Calculated properties

Compound; Symmetry; Functional; Result
Ca2GaReO6; P21/c; r2SCAN meta-GGA; "density 6.37 g/cm³; energy above competing phases 29 meV/atom; cohesive energy 5.63 eV/atom; states at Fermi level 0.07 per eV per atom"
orthorhombic MnCrSeO6; P2_12_12; r²SCAN+U+rVV10; "density 4.24 g/cm³; energy above competing phases 148 meV/atom"
C6O3N6; P63/m; r²SCAN+rVV10; "density 1.65 g/cm³; energy above competing phases 245 meV/atom; cohesive energy 5.76 eV/atom"
monoclinic Mn13Fe2; C2/m; r2SCAN meta-GGA; "density 6.69 g/cm³; energy above competing phases 46 meV/atom; cohesive energy 3.37 eV/atom; states at Fermi level 0.69 per eV per atom"